formula  case  theory  remark  result
fluorinated wurtzite-phase ZnO(10-10) carrying 11.9 F/nm²  surface Zn atom (bonded to 2 F and O, and to I of the adsorbate; 1.3 Å below the adsorbate-free surface's top heavy atom) beside reacted SiH2I2 (split into FH2ISi (with F from the slab, with no bond to the surface) and I (on Zn)), surface coverage 0.75 nm⁻²  r2SCAN ΔSCF on r2SCAN+rVV10 geometries  its lab check passed, but had no case like this; the surface is metastable, as it has a lower form; other products may be lower  EB(Zn 2p3/2) − EB(substrate Zn 2p3/2) 0.75 eV; initial-state component of the Zn 2p3/2 binding energy shift with respect to the substrate line 0.38 eV; final-state contribution to the Zn 2p3/2 core-level shift relative to the substrate peak 0.37 eV
non-crystalline InGaZnO4 carrying 6.9 OH per nm² of surface  surface Zn atom (bonded to 3 O, and to C of the adsorbate; 0.7 Å below the adsorbate-free surface's top heavy atom) beside intact adsorbed Pt(MeCp)Me3, surface coverage 0.86 nm⁻²  PBEsol ΔSCF on r2SCAN+rVV10 geometries  its lab check passed, but had no case like this; one small patch, and a learned potential made the glass; the surface is metastable, as it has a lower form; partly dissociated, with a bond stretched by over 18%; a bond of the surface opens  EB(Zn 2p3/2) − EB(substrate Zn 2p3/2) 0.50 eV